First-principles data

Crystal & Space group & Functional & Remark & Energy of mixing from NbS2 and VS2 in the R3m structure [meV/atom] \\
\hline
monoclinic NbV₂S₆ & Cm & HSE06+D3(BJ) & doubtful: the reference from which the result counts may be unsound & -7.975 \\
monoclinic Nb₂VS₆ & Cm & r²SCAN+rVV10 & doubtful: it includes the strain energy of another functional's geometry & -7.739 \\